Task: estimate the r2SCAN+rVV10 result for SnS-type SnGeTe2 monolayer, GeTe side up and SnTe side down (uniform polarization reversal at fixed lattice) (remark: not checked against measurements).
Answer: switching barrier 90.74 meV per 4-atom cell

Task: estimate the r2SCAN+rVV10 result for an SnS-type monolayer of SnSiSSe (Si and S above, Sn and Se below) (uniform polarization reversal at fixed lattice) (remark: not checked against measurements; the gap closes away from the polar form, so it's sensitive to the k-mesh).
Answer: switching barrier 911.43 meV per 4-atom cell